DFT results

Within r2SCAN+rVV10, the reaction O-[C4H12NSi]* + MoCl5 → O-MoCl4* + [C4H12NSi]Cl at a full inhibitor layer of bis(dimethylamino)dimethylsilane (bound by SiMe2(NMe2)2 + H* → SiC4H12N* + C2H7N; 1.7 per nm²) on amorphous HfO2 with 6.7 OH per nm² (1.19 nm² cell) (remark: not checked against measurements; an unconfirmed saddle; one patch of a glass that a learned potential made; other bonds change too) is found to have a transition-state energy relative to the separated reactants of -0.17 eV and an activation energy from the adsorbed state of 0.62 eV.

Within r2SCAN+rVV10, the reaction [C5H7O2]* + CoCp2 → C5H5* + [C5H7O2]Co(C5H5)* (CoCp2 = bis(cyclopentadienyl)cobalt) at a full inhibitor layer of acetylacetone (enol) (bound by Hacac → C5H7O2* + ½ H2; 2.7 per nm²) on clean Co(0001) surface (in-plane cell area 1.47 nm²) (remark: not checked against measurements; a structure isn't fully relaxed; from a constrained structure, not a true saddle) is found to have a transition-state energy relative to the separated reactants of 2.57 eV and an activation energy from the adsorbed state of 3.20 eV.

The reaction Si-O + H2S → Si-SH + H-O of one molecule with one Si-O bond in non-crystalline SiO2 (for one representative 1.62 Å Si–O bond, attacked Si coordinated by 4 O, leaving O by 2 Si, Si–O–Si angle 128°) was studied in PBE0-D3(BJ) on r2SCAN+rVV10 geometries (remark: barely checked against measurements; a learned potential made the glass; probably about 0.2 eV too low, to judge by coupled cluster on molecules), where its TS energy (relative to the isolated molecule and bare glass) equals 1.94 eV and its E_act with respect to the molecule's most favorable state next to the bond equals 1.45 eV.

Within r2SCAN on r2SCAN+rVV10 geometries, the reaction Si-O + HF → Si-F + H-O of one molecule with one Si-O bond in amorphous SiOCN network in which 11% of the atoms are hydrogen (simulation cell Si40O40N18C10H14) (at one 1.64 Å bond selected for a low product energy, attacked Si coordinated by 3 O and 1 C, leaving O by 2 Si, Si–O–Si angle 144°) (remark: barely checked against measurements; the glass is a bond-switching model; probably about 0.2 eV too low, to judge by coupled cluster on molecules) is found to have a TS energy (relative to the isolated molecule and bare glass) of 1.02 eV and an E_act with respect to the molecule's most favorable state next to the bond of 0.51 eV.

The reaction [C2H2N3]* + MoO2Cl2 → Cl* + [C2H2N3]MoO2Cl at a full inhibitor layer of 1,2,4-triazole (bound by triazole + NH2* → C2H2N3* + NH3; 3.4 per nm²) on a-Si3N4 slab terminated by NH2 (4.3 nm⁻²) and NH (4.3 nm⁻²) (in-plane cell area 1.16 nm²) was studied in rev-vdW-DF2//r2SCAN+rVV10 (remark: not checked against measurements; an unconfirmed saddle; its edge-sharing tetrahedra may be unusually reactive; one patch of a glass that a learned potential made; the slab has a lower form), where its transition-state energy relative to the separated reactants equals 0.72 eV and its activation energy from the adsorbed state equals 1.81 eV.

Within HSE06-D3(BJ)//r2SCAN+rVV10, the reaction [C4H4N]* + MoO2Cl2 → Cl* + [C4H4N]MoO2Cl at a full inhibitor layer of pyrrole (bound by pyrrole + OH* → C4H4N* + H2O; 2.7 per nm²) on amorphous Al2O3 surface bearing 7.2 OH groups per nm² (in-plane cell area 1.11 nm²) (remark: not checked against measurements; one patch of a glass that a learned potential made; the slab has a lower form) is found to have a transition-state energy relative to the separated reactants of 0.21 eV, an activation energy from the adsorbed state of 1.25 eV and a reaction energy to the fully separated products, referenced to the separated reactants of 0.34 eV.

The reaction Hf(NMe2)4 → C8H23HfN4* + H* (by C-H scission; Hf(NMe2)4 = tetrakis(dimethylamido)hafnium) at a full inhibitor layer of 3-hexyne (bound by hexyne → C6H9* + ½ H2; 3.4 per nm²), less one molecule per cell, on bare W(110) (1.48 nm² cell) was studied in optB88-vdW//r2SCAN+rVV10 (remark: not checked against measurements), where its transition-state energy relative to the separated reactants equals -0.14 eV, its activation energy from the adsorbed state equals 0.92 eV, its E_TS(inhibited) − E_TS(uninhibited), each at its best site equals 2.78 eV and its ΔE, separated reactants → adsorbed products equals -0.66 eV.

The reaction Si-CH3 + H2O → Si-OH + CH4 of one molecule with one Si-CH3 bond in porous organosilicate glass (SiCOH) with a CH3:Si ratio of 2:3 (Si27C18O45H54 model) (one typical bond, r = 1.84 Å, θ(Si–C–X) = 111°/111°/111°, nearest neighbors of attacked Si: 3 O and 1 C, of leaving C: 3 H and 1 Si) was studied in PBE0-D3(BJ) on r2SCAN+rVV10 geometries (remark: barely checked against measurements; the glass is a bond-switching model; probably about 0.2 eV too low, to judge by coupled cluster on molecules), where its TS energy (relative to the isolated molecule and bare glass) equals 1.97 eV and its E_act with respect to the molecule's most favorable state next to the bond equals 2.38 eV.

Within optB88-vdW//r2SCAN+rVV10, the reaction Mo(NtBu)2(NMe2)2 → Mo(NtBu)2(NMe2)* + NMe2* (Mo(NtBu)2(NMe2)2 = bis(tert-butylimido)bis(dimethylamido)molybdenum) at a full inhibitor layer of acetylacetone (enol) (bound by Hacac → C5H7O2* + ½ H2; 3.4 per nm²), less one molecule per cell, on clean (100)-oriented TiN surface (in-plane cell area 1.78 nm²) (remark: not checked against measurements; an unconfirmed saddle) is found to have a transition-state energy relative to the separated reactants of 1.44 eV, an activation energy from the adsorbed state of 2.44 eV and an E_TS(inhibited) − E_TS(uninhibited), each at its best site of 4.06 eV.

Within optB88-vdW//r2SCAN+rVV10, the reaction Ru(dmbd)(CO)3 → Ru(dmbd)(CO)2* + CO* (Ru(dmbd)(CO)3 = tricarbonyl(2,3-dimethylbutadiene)ruthenium) at a full inhibitor layer of ethanol (bound by EtOH → C2H5O* + ½ H2; 5.7 per nm²) on clean Ru(0001) surface (in-plane cell area 1.57 nm²) (remark: not checked against measurements; from a constrained structure, not a true saddle; the inhibitors move aside, over an unknown barrier; the top may be a constrained point on the way into the layer) is found to have a transition-state energy relative to the separated reactants of 0.70 eV.

Within rev-vdW-DF2//r2SCAN+rVV10, the reaction Mo(NtBu)2(NMe2)2 → Mo(NtBu)2(NMe2)* + NMe2* (Mo(NtBu)2(NMe2)2 = bis(tert-butylimido)bis(dimethylamido)molybdenum) at a full inhibitor layer of acetylacetone (enol) (bound by Hacac → C5H7O2* + ½ H2; 3.3 per nm²) on clean Mo(110) surface (in-plane cell area 1.54 nm²) (remark: not checked against measurements; from a constrained structure, not a true saddle) is found to have a transition-state energy relative to the separated reactants of 5.02 eV, an activation energy from the adsorbed state of 5.67 eV and an E_TS(inhibited) − E_TS(uninhibited), each at its best site of 9.04 eV.

Within r2SCAN+rVV10, the reaction [C6H6N]* + Hf(NMe2)4 → NMe2* + [C6H6N]Hf(NMe2)3 (Hf(NMe2)4 = tetrakis(dimethylamido)hafnium) at a full inhibitor layer of aniline (bound by aniline + OH* → C6H6N* + H2O; 4.2 per nm²) on Cu2O(100) with 5.6×10¹⁴ cm⁻² bridging OH (copper native oxide model) (in-plane cell area 1.43 nm²) (remark: not checked against measurements; a surface atom is drawn up, over an unknown barrier; an inhibitor lifts off the surface, over an unknown barrier; from a constrained structure, not a true saddle) is found to have a transition-state energy relative to the separated reactants of 3.05 eV and an activation energy from the adsorbed state of 3.79 eV.

The reaction Si-O + H2 → Si-H + H-O of one molecule with one Si-O bond in fluorosilicate glass (SiOF) with 7% F (modelled as Si36F8O68) (at one 1.62 Å bond picked as typical, with the attacked Si bonded to 4 O, and the leaving O to 2 Si at an angle of 142° to the bond) was studied in rev-vdW-DF2 on r2SCAN+rVV10 geometries (remark: barely checked against measurements; the glass is a bond-switching model; probably about 0.2 eV too low, to judge by coupled cluster on molecules), where its TS energy (relative to the isolated molecule and bare glass) equals 2.56 eV and its E_act with respect to the molecule's most favorable state next to the bond equals 2.71 eV.

The reaction SiH2(g) + CH3* → CH2(SiH3)* (insertion in a surface bond) at a surface Si atom at a step's edge on otherwise H-passivated 4H-SiC(000-1) surface with bilayer-high steps (next to an H-covered Si atom, in-plane cell area 2.62 nm²) was studied in r2SCAN+rVV10 (remark: not checked against measurements; a structure isn't fully relaxed), where its transition-state energy relative to the separated reactants equals 0.34 eV.

The reaction Hf(NMe2)4 → Hf(NMe2)3* + NMe2* (Hf(NMe2)4 = tetrakis(dimethylamido)hafnium) at a full inhibitor layer of ethanol (bound by EtOH → C2H5O* + ½ H2; 4.7 per nm²), less one molecule per cell, on clean Cu(111) surface (in-plane cell area 1.48 nm²) was studied in r2SCAN+rVV10 (remark: not checked against measurements; an unconfirmed saddle; the inhibitors move aside, over an unknown barrier), where its transition-state energy relative to the separated reactants equals -0.14 eV and its activation energy from the adsorbed state equals 0.85 eV.

Within r2SCAN+rVV10, the reaction Si-O + H2O → Si-OH + H-O of one molecule with one Si-O bond in Si32C16O48H32 model of organosilicate glass (SiCOH) in which one bridge in four is CH2 (a single 1.62 Å bond, picked for its low product energy, between the attacked Si (bound to 4 O) and the leaving O (bound to 2 Si, bond angle 162°)) (remark: barely checked against measurements; the glass is a bond-switching model; probably about 0.2 eV too low, to judge by coupled cluster on molecules) is found to have a TS energy (relative to the isolated molecule and bare glass) of 0.88 eV and an E_act with respect to the molecule's most favorable state next to the bond of 1.32 eV.